(301)[010] STGB in rutile SnO2
functional: hybrid DFT (HSE06)
remark: from thin grains and few k-points, so it can be tenths of an eV off
computed bandgap: 2.97 eV
energy of the highest occupied state relative to the bulk valence-band top: -0.05 eV
lowest unoccupied state energy referenced to the bulk conduction-band minimum: 0.01 eV

bare RuAl(110), surface Ru atom (bonded to 6 Al and 4 Ru, and to F and B of the adsorbate; 0.1 Å above the adsorbate-free surface's top heavy atom; one of 2 alike) beside intact adsorbed BF3, coverage 1.00 per nm²
functional: PBEsol ΔSCF on r2SCAN+rVV10 geometries
remark: its lab check passed, but had no case like this
Ru 3d5/2 relative binding energy (substrate line set to zero): 0.03 eV

wurtzite aluminum nitride [P63mc, no. 186], nitrogen interstitial, charge 0, spin 1/2, about Cs symmetry, nucleus: Al with 4 N at 1.84 to 1.88 Å, 2.56 Å from the atom with the most spin, mean of 2 alike
functional: hybrid DFT (HSE06)
remark: the isotropic part lacks core polarization
isotropic ²⁷Al HFCC: 59.1 MHz
axial hyperfine coupling constant b of ²⁷Al with A∥ = a + 2b: 7.36 MHz

amorphous TiSi2O6, one H2 molecule, at one cell's bottleneck, in a ring of 2 Ti, 4 Si and 6 O atoms, centred 1.94 Å from the nearest atom of the undisturbed glass, closest contact H to O 2.26 Å, at the transition state
functional: r2SCAN+rVV10
remark: a learned potential made the glass
highest harmonic frequency of the guest (host atoms fixed): 4430 cm^-1
2nd highest harmonic frequency of the guest (host atoms fixed): 680 cm^-1
rigid-host harmonic frequency ω of guest mode 3 (in descending order of frequency): 480 cm^-1
harmonic vibrational frequency of the guest's 4th highest mode with the glass atoms frozen: 380 cm^-1
harmonic vibrational frequency of the guest's 5th highest mode with the glass atoms frozen: 280 cm^-1

c-boron arsenide, boron vacancy, in its lowest form at each charge
functional: hybrid DFT (HSE06)
remark: the spin is unsure; not checked against measurements
(0/−) charge transition level above the VBM: 0.74 eV
pressure derivative of the (0/-1) level position above the valence-band maximum: -8 meV/GPa
linear pressure coefficient of E_CBM − ε(0/-1): 2 meV/GPa

SiCl2 adsorbed on Ru(0001), with a full layer of H in fcc hollows, coverage 0.99 per nm², intact
functional: rev-vdW-DF2
remark: not checked against measurements; a bond of the surface opens
adsorption energy E_ads (negative = exothermic): -2.03 eV

Si [Fd-3m], ordered alloy with Ga on 1 of 16 Si sites, neutral Si15Ga cell of symmetry F-43m, in tension along [111], other stresses relaxed
functional: DFT (r2SCAN)
bond length d of the most stretched Si–Si pair at a tensile strain of 12.5%: 2.609 Å
bond length d of the most stretched Si–Si pair at a tensile strain of 15%: 2.683 Å
bond length d of the most stretched Si–Si pair at a tensile strain of 17.5%: 2.769 Å
bond length d of the most stretched Si–Si pair at a tensile strain of 20%: 2.870 Å
bond length d of the most stretched Si–Si pair at a tensile strain of 22.5%: 2.985 Å

cyclic surface species [CH2CH2CH2CH2CH2] on the Si termination of NiSi2(111)
functional: rev-vdW-DF2
remark: this method missed its lab check on binding energies
ΔG_ads (harmonic approximation, 200 °C, 10 Pa): 0.75 eV
ΔG_ads (harmonic approximation, 300 °C, 10 Pa): 0.98 eV
ΔG_ads (harmonic approximation, 400 °C, 10 Pa): 1.21 eV

dissociative electron ionisation of an isolated GeOBr2 molecule into GeBr2⁺, atomic oxygen and 2 outgoing electrons
functional: PBE0-D3(BJ)//ωB97X-D3(BJ)
remark: not checked against measurements
0 K thermochemical limit for the reaction: 12.79 eV

amorphous SiO2 with 4.1 OH per nm², O atom (in a molecule with no bond to the surface; bonded to H and C; donating an H bond to O) of intact adsorbed hexafluoroacetylacetone (enol), coverage 0.69 per nm²
functional: r2SCAN ΔSCF on r2SCAN+rVV10 geometries
remark: its lab check passed, but had no case like this; one small patch, and a learned potential made the glass; the surface is metastable, as it has a lower form
O 1s BE (vs. E_vac of the adsorbate-free surface, one-point calibration to experiment): 539.98 eV
O 1s relative binding energy (substrate line set to zero): 1.78 eV
initial-state part of BE(O 1s) − BE(substrate O 1s): 1.67 eV
final-state contribution to the O 1s core-level shift relative to the substrate peak: 0.11 eV

zinc- and zirconium-codoped wurtzite AlN, with 16.7% and 16.7% of cation sites occupied, respectively, (0001) film at +2% biaxial strain, one quasi-random Al32Zn8Zr8N48 cell
functional: r2SCAN+rVV10
effective number of nearest neighbors of N: 3.8
mean bond distance of N to its bonded neighbours: 1.955 Å

(11-20)-oriented α-AlF3, reaction Al* + F* + Ga(NMe2)3(g) → Al(NMe2)* + GaF(NMe2)2(g) at a top Al atom (originally bonded to 5 F), 1.39 nm² cell
functional: RPBE//r2SCAN+rVV10
remark: not checked against measurements
ΔE_uptake of the ligand: 0.26 eV

the reaction SiBrI* → SiBr* + I* on Si-terminated tetragonal MoSi2(112)
functional: r2SCAN+rVV10//rev-vdW-DF2
remark: the same calculation in rev-vdW-DF2 missed its lab check
intrinsic activation energy of the surface step, from the adsorbed reactant: 0.10 eV

R3m-phase InGaZnO4 doped on the Zn site at W/(W + Zn) = 25 at.% (3.1×10²¹ W atoms/cm³), crystal with Ga and Zn in separate layers, periodic array of neutral dopants, at the undoped r2SCAN lattice, site symmetry m, no spin-orbit coupling
functional: TASK on r2SCAN geometries
remark: not checked against measurements; another form is close in energy, and other methods may prefer it; its carriers are neither clearly free nor bound; the valence band edge is ill-defined
mean energy of the lowest majority-spin W d level in the conduction band (above the valence band edge): 2.68 eV
bottom of the lowest majority-spin W d level in the conduction band (above the valence band edge): 2.09 eV
top of the lowest majority-spin W d level in the conduction band (above the valence band edge): 3.42 eV
electron filling of the lowest-lying majority-spin tungsten d level within the conduction band: 100 %
share on W of the lowest majority-spin W d level in the conduction band: 69 %

bixbyite indium oxide, chlorine–vacancy pair moving on the oxygen sublattice, path: the lowest for long-range travel, charge +3
functional: hybrid DFT (HSE06)
remark: a rival form or path lies close; not checked against measurements
ΔVm (> 0 if the migration barrier rises under compression): 6.5 Å3
dE_m/dε for in-plane biaxial strain, (001) plane (ε > 0 in tension, min. over orientations): -116 meV/%
highest slope of migration energy vs. tensile biaxial strain in the (001) plane among hop orientations: -40 meV/%
lowest (signed) strain coefficient of the migration energy among orientations, under uniaxial tension along [110]: -120 meV/%
(∂Em/∂ε)_max over orientations, uniaxial stress along [110], tension positive: 82 meV/%

clean molybdenum (110) surface, bis(tert-butylimido)bis(dimethylamido)molybdenum adsorbed on a full inhibitor layer of butylphosphonic acid (bound by BuPO3H2 → PC4H10O3* + ½ H2; 5.9 per nm²), 1.54 nm² cell
functional: rev-vdW-DF2//r2SCAN+rVV10
remark: not checked against measurements
molecular adsorption energy, E(surface + molecule) − E(surface) − E(molecule): -0.52 eV

In-Ga-Zn oxide (amorphous, 5:1:3 metal atomic ratio), In atom (bonded to 5 O; 2.82 Å from the defect) at interstitial H (charge -1; as a hydroxyl; nearest metals Zn at 2.6 Å, In at 2.8 Å, In at 2.9 Å, In at 3.1 Å and In at 3.1 Å)
functional: DFT (r2SCAN)
remark: not checked against measurements; a learned potential made the glass; metals trap two of the electrons, and in HSE06 such forms are almost never as stable as charge +1; includes a lasting rearrangement of the glass; without the cell's charged background, about 0.2 eV higher per unit of positive charge; with the core hole its sign may differ
In 1s BE shift (initial state only) vs. mean In BE of the defect-free film: -0.01 eV
initial-state indium 1s core-electron binding energy minus that of the same atom without the defect: -0.22 eV

wurtzite Al0.75Sc0.25N with Zn on 8.33% of the cation sites and Si on 8.33% of the cation sites, stress-free, one quasi-random Al28Sc12Si4Zn4N48 cell
functional: DFT (r2SCAN)
remark: the same calculation in r2SCAN+rVV10 missed its lab check
electromechanical coupling factor kt²: 12.6 %

Mn substituting for Al at the Σ5 (210)[001] symmetric tilt grain boundary in L1_2-Al3Sc, one solute atom per 1.12 nm²
functional: DFT (PBEsol)
remark: not checked against measurements
Δ(2γ_int) per solute atom in the Rice-Wang model, solute at its most stable site on either fracture surface (negative = embrittling): 0.63 eV

indium gallium oxide (amorphous, 2 In per 1 Ga), Ga atom (bonded to 5 O; to 6 O without the defect; 2.09 Å from the defect) at an O vacancy (charge +2; the missing O was bonded to 3 In and 1 Ga; nearest metals Ga at 2.1 Å, In at 2.2 Å, In at 2.6 Å, In at 2.6 Å and Ga at 3.3 Å)
functional: DFT (r2SCAN)
remark: not checked against measurements; a learned potential made the glass; without the cell's charged background, about 0.2 eV higher per unit of positive charge; with the core hole its sign may differ
Ga 1s BE shift (initial state only) vs. mean Ga BE of the defect-free film: 0.36 eV
initial-state gallium 1s core-electron binding energy minus that of the same atom without the defect: 0.41 eV

Al(111) + 0.9 H nm⁻² (terrace), etch step *AlH2 + *H → AlH3(g) (the Al is an adatom, and takes H from the terrace), 1.10 nm² cell
functional: rev-vdW-DF2//r2SCAN+rVV10
remark: not checked against measurements; a higher saddle may lie on the way; the saddle may be that of another motion
energy barrier: 0.00 eV
reverse activation energy from the adsorbed products: 0.52 eV
maximum energy climb along the path through desorption, from any state to a later one: 1.32 eV

gas-phase reaction InF3(C2H4) → InF3 + C2H4
functional: PBE0-D3(BJ)
remark: this method missed its lab check
BDE_298: 71.0 kJ mol⁻¹
reaction entropy at 298 K and 1 bar: 110 J/(mol K)

gaseous RuO2⁻, doublet, anion of: ruthenium dioxide
functional: ωB97X-D3(BJ)
harmonic frequency ω_1 (of 3 modes, lowest first): 179 cm^-1
harmonic frequency ω_2 (of 3 modes, lowest first): 921 cm^-1
harmonic frequency ω_3 (of 3 modes, lowest first): 972 cm^-1

InSe monolayer, free-standing, with one top-side Se point vacancy and one Pt atom, at the transition state for passing through
functional: r2SCAN+rVV10
energy required to deform the sheet: 1.01 eV